DFT-HSE06 gives Ag_Ga in beta-Ga2O3 (6-coordinate Ga site, mean Ga–O bond length 2.00 Å, spin-only moments 1 μB (charge -1) and 0 μB (charge -2)) (remark: such energies were too low in their lab check) a vertical photoionization energy (electron release from charge -2) of 2.09 eV.
optB88-vdW//rev-vdW-DF2 predicts that the reaction Ni(tmeda)Cl2* + BH2* → Ni(tmeda)Cl* + BH2Cl* on Ni(111) (tmeda: tetramethylethylenediamine) (remark: this method puts whole depositions too far uphill) has a reaction energy (each species adsorbed separately) of -0.73 eV.
HSE06 on r2SCAN geometries gives a Ga atom (bonded to 5 O; to 4 O without the defect; 1.94 Å from the defect) at an O vacancy (charge +2; the missing O was bonded to 3 In and 1 Ga; nearest metals Ga at 1.9 Å, In at 2.3 Å, In at 2.5 Å, In at 2.5 Å and In at 3.4 Å) in amorphous InGaO_x (In/Ga = 3/1) (remark: such values missed their lab check; a learned potential made the glass; includes a lasting rearrangement of the glass) a quadrupole coupling C_Q of ⁷¹Ga of 22.6 MHz.
RPBE predicts that the bcc Mo(110) / about 10 Å of melt-quenched W2B / bcc Mo(110) junction (the lowest in energy of 3 small samples, listed from the bottom up, close-packed rows parallel) (remark: the same calculation in r2SCAN missed its lab check; a learned potential made the glass) has a rigid work of separation (at the weakest rigid cut) of 5.29 J/m², a relaxed work of separation (at the weakest rigid cut) of 4.90 J/m², a rigid work of separation (between the lower Mo and the W2B) of 5.27 J/m² and a rigid work of separation (between the W2B and the upper Mo) of 5.89 J/m².
ωB97X-D3(BJ) gives the transition state of the gas-phase protolysis CoCp(CO)2 + HI → CoI(CO)2 + CpH (singlet path) a magnitude of the imaginary frequency of 576 cm-1, a Co-H distance (additional bond between the two reactants) of 1.86 Å, a Co-H Mayer bond order (additional bond between the two reactants) of 0.16 and a total Hirshfeld charge on the first reactant's atoms of 0.48 e.
r2SCAN-D4//PBE0-D3(BJ) gives the gas-phase reaction TaEtCl4 → TaHCl4 + C2H4 (remark: not checked against measurements; the saddle lies below the separated products) an activation enthalpy at 298 K (one step) of 108.0 kJ/mol.
ωB97X-D3(BJ) predicts that gaseous MoHF4⁻ (triplet, anion of: tetrafluorohydridomolybdenum) has a Mo-H distance of 1.660 Å, a Mo-F distance (center to ligand) of 1.927 Å, a smallest F-Mo-F angle of 89 degrees, a largest F-Mo-F angle of 169 degrees, a smallest F-Mo-H angle of 95 degrees and a largest F-Mo-H angle of 96 degrees.
PBE0-D3(BJ)//ωB97X-D3(BJ) predicts that the CF2I + F⁻ channel of DEA to gaseous CF3I (remark: not checked against measurements) has a thermochemical threshold energy at 0 K of 1.76 eV.
r2SCAN+rVV10//rev-vdW-DF2 predicts that CCN adsorbate on NiSi2(111), Si-terminated (remark: the same calculation in rev-vdW-DF2 missed its lab check) has a formation energy (against CH4(g), NH3(g) and H2(g)) of 5.10 eV.
ωB97X-D3(BJ) predicts that gaseous SnH(OH)3⁺ (doublet, cation of: hydridotrihydroxotin) has a zero-point energy of 1.273 eV, a lowest harmonic wavenumber of 133 cm-1 and a highest harmonic wavenumber of 3858 cm-1.
transition-state theory on r2SCAN+rVV10 predicts that the reaction O-H* + Mo(NtBu)2(NMe2)2 → O-Mo(NtBu)(NHtBu)(NMe2)2* (Mo(NtBu)2(NMe2)2 = bis(tert-butylimido)bis(dimethylamido)molybdenum) on native copper oxide modeled as Cu2O(100) with 5.6 bridging OH nm⁻² (at a gas pressure of 10 Pa, in a 1.43 nm² simulation cell) (remark: this method missed its lab check on sticking probabilities; a higher saddle may lie on the way; an unconfirmed saddle; from a constrained structure, not a true saddle; with estimated vibrations) has a log10 of the prefactor of the reaction from the adsorbed state in s⁻¹ (250 °C) of 12.0 and a log10 of the rate constant of the reaction from the adsorbed state in s⁻¹ (250 °C) of 5.9.
r2SCAN ΔSCF on r2SCAN+rVV10 geometries gives a C atom (in C5H9N2, which has no bond to the surface; bonded to H, C and N; one of 2 alike) of reacted 1,3-dimethylimidazol-2-ylidene (turned into C5H9N2 (with H from the slab, with no bond to the surface)) on Si0.5Ge0.5(100)-(2×1), with one H on each dimer atom (coverage 0.82 per nm²) (remark: not checked against measurements; one random arrangement of the alloy; other products may be lower) a core-level C 1s binding-energy shift (relative to C bonded to H, C and N in gaseous IMe) of -0.58 eV, an initial-state part of the C 1s shift (relative to C bonded to H, C and N in gaseous IMe) of 1.29 eV and a final-state (screening) part of the C 1s shift (relative to C bonded to H, C and N in gaseous IMe) of -1.87 eV.
rev-vdW-DF2 predicts that the reaction SiH3F* → SiH2F* + H* on Si/Ti-terminated Ti5Si3(0001) (remark: the saddle has no imaginary mode on a rigid slab; the program warned about an electronic state; the barrier may be too low, as DFT didn't follow the whole path; it probably has a faster way to split; the saddle is mainly another motion than the bond's breaking) has a Si-H distance in the transition state (breaking bond) of 2.15 Å, a net Bader charge on the adsorbate in the transition state of -1.25 e and a zero-point correction to the forward barrier of -0.06 eV.
r2SCAN molecular dynamics gives one impact of a neutral 25 eV He atom on adsorbate-free W(100) (incident at 90° to the surface plane, undeflected path 1.08 and 1.44 Å from W atoms at the top and 1.5 Å below it, respectively, target temperature 0 K, depth increasing inward from the highest host atom) (remark: one trajectory, not a mean) a distance from the projectile to its nearest atom (at 0.4 fs) of 3.49 Å, a distance from the projectile to its nearest atom (at 2.2 fs) of 2.88 Å, a distance from the projectile to its nearest atom (at 4.1 fs) of 2.29 Å, a distance from the projectile to its nearest atom (at 6 fs) of 1.75 Å, a distance from the projectile to its nearest atom (at 8 fs) of 1.33 Å and a distance from the projectile to its nearest atom (at 10.2 fs) of 1.36 Å.
DFT-r2SCAN gives interstitial O in amorphous In-Ga-Zn oxide (In:Ga:Zn = 1:4:1) (at a site where it rests at charge 0 as a peroxide ion, with O bonded to Ga at 1.96 Å, In at 2.28 Å, and O bonded to Ga at 1.97 Å, Ga at 2.11 Å, Fermi level at the conduction band minimum, against ½O2) (remark: a learned potential made the glass; not checked against measurements, and a related check on crystals missed; a single hole may be bound too weakly; one site in one model) a formation energy (charge -1) of 0.29 eV.
B3LYP-D4/C-PCM gives Si–C bond cleavage by aqueous HF2⁻ in the low-k organosilicate cluster model SiF3-CH3 (3 additional explicit H₂O, etchant at 1 mol L⁻¹, associative reaction path) (remark: this method missed its lab check) a Gibbs energy rise at 25 °C (between the two points that set ωB97M-V's barrier) of 136.0 kJ/mol.
B2GP-PLYP-D3(BJ)//ωB97X-D3(BJ) predicts that the gas-phase dissociation SiH3(OMe) → SiH2(OMe) + H (remark: not checked against measurements) has a bond dissociation energy at 0 K of 3.84 eV.
r2SCAN+rVV10//PBE0-D3(BJ) gives the gas-phase reaction CH3CHCHC(CH3)O → CH3CHCHCO + CH3 a reaction enthalpy at 298 K of 315.2 kJ/mol.
r2SCAN+rVV10 gives antipolar o-HfO2 (Pbca) doped with 12.5 cat.% V and with N on 6.25% of the anion sites (relaxed lattice parameters and positions (zero stress), one Hf28V4O60N4 SQS, no configurational averaging) a volume per cation site of 32.24 Å³.
ωB97M(2)//PBE0-D3(BJ) predicts that the gas-phase reaction HiPr-amd → CH3CH(CH3)NHC(CH3)NH + CH3CHCH2 (HiPr-amd: N,N'-diisopropylacetamidine) (remark: the same calculation in ωB97M-V missed its lab check on main-group barriers) has an activation enthalpy at 298 K (one step) of 273.7 kJ/mol.
harmonic transition-state theory on RPBE//rev-vdW-DF2 gives Br–H bond scission of HBr* to Br* + H* over the Al/Sc termination of Al3Sc(111) (remark: the saddle is mainly another motion than the bond's breaking) a log10 of the backward rate constant in s⁻¹ (300 °C, per site at unit coverages) of -1.0 and a log10 of the reaction probability per collision from the gas (300 °C) of -1.2.
ωB97M-V//ωB97X-D3(BJ) gives the gas-phase dissociation SeMe(NHMe)⁺ → Se(NHMe)⁺ + CH3 (remark: not checked against measurements) a dissociation energy at 0 K of 2.84 eV.
DFT-r2SCAN gives an O atom (of a hydroxyl; neighbours Ga at 1.97 Å (which has 4 O), Zn at 1.98 Å (4 O); H at 0.979 Å; 0.98 Å from the defect) at interstitial H (charge +1; as a hydroxyl; nearest metals Zn at 2.3 Å, Ga at 2.4 Å, Ga at 2.8 Å, Zn at 3.0 Å and Zn at 3.1 Å) in amorphous GaZnO_x (Ga/Zn = 1/2) (remark: such values missed their lab check; a learned potential made the glass; includes a lasting rearrangement of the glass) a quadrupole coupling C_Q of ¹⁷O of 6.63 MHz and a field-gradient asymmetry η of 0.67.
r2SCAN-D4//ωB97X-D3(BJ) gives gaseous BiH (name: bismuth monohydride) (remark: not checked against measurements) a vertical ionization energy of 8.25 eV, a vertical electron affinity of 1.18 eV, an adiabatic electron affinity of 1.20 eV and an anion vertical detachment energy of 1.19 eV.